formula; space group; case; functional; remark; result
ZnLaSbS; #166; Sc substituting for La, 1 in 8; r2SCAN; -; computed energy gap between occupied and unoccupied states 0.104 eV
Sn8InCu4Au3; #156; neutral vacant Sn site (site 4 of 8), 48-atom cell; AM05; -; DOS near EF (about ±0.4 eV) 0.407 states/eV per atom
ZnCd2S2Te; #156; -; HSE06; -; "computed widest gap in the density of states around EF 0.549 eV; computed energy gap between occupied and unoccupied states 0.549 eV"
Zr3RhGa5; P-62m; (10-10) surface, 22.9 Å film; HISS; -; DOS near EF (about ±0.2 eV) 0.254 states/eV per atom
Zn3IrHf4; #47; neutral Ir-on-Hf antisite (next to 8 Zn), 32-atom cell; r2SCAN; -; DOS near EF (about ±0.4 eV) 0.596 states/eV per atom
YLaO3; #187; neutral vacant La site, 30-atom cell; vdW-DF2; -; "net spin magnetization integrated over the cell 3 Bohr magnetons; maximum local spin moment 0.231 Bohr magnetons"
Mn2CrSi(110) slab; #123; 3.9 Å film; WC; doubtful; net magnetization 0.6 Bohr magnetons per atom
Heusler AlNi2Hf(110) slab; #225; 10.6 Å film; r2SCAN; -; DOS near EF (about ±0.2 eV) 0.575 states/eV per atom
AsNO; #9; -; LDA; -; reciprocal of the direction-averaged inverse hole effective mass 1.628 m0
Rh5ScMg4(110) slab; #123; 8.8 Å film; PBEsol; -; DOS near EF (about ±0.2 eV) 0.758 states/eV per atom
Mg2WPd9; P4/mmm; neutral Mg vacancy, 48-atom cell; HSE06; -; DOS near EF (about ±0.4 eV) 0.455 states/eV per atom
PtIr3Zr2Si4; #21; -; r²SCAN-L; -; DOS near EF (about ±0.4 eV) 0.396 states/eV per atom
Ti3Ir2NiSi3; P-62m; -; HSE06; -; computed bandgap energy 0.0 eV
cubic perovskite SrFeO3; Pm-3m; Sb substituting for Fe, 1 in 7; r²SCAN+rVV10; -; "DOS near EF (about ±0.4 eV) 0.143 states/eV per atom; spin polarization near the Fermi level 16.59 %; net spin magnetization integrated over the cell 24.94 Bohr magnetons; maximum local spin moment 3.457 Bohr magnetons"
AlGa2InSe4; #156; -; PBEsol+D3; -; "computed widest gap in the density of states around EF 0.881 eV; computed energy gap between occupied and unoccupied states 0.881 eV"
FeB-type TiSi; -; Ag substituting for Si, 1 in 16; HSE06; -; energy of substitution 2.9 eV